DFT results

We ran r²SCAN+rVV10 with independent particles and HSE06's gap, at long wavelengths on LaAgCdP2 (space group #156) (gap: HSE06, wavelength: 589, thickness: 500) and found that its long-wave refractive index by independent particles is 3.57 and its long-wave birefringence by independent particles is 0.040.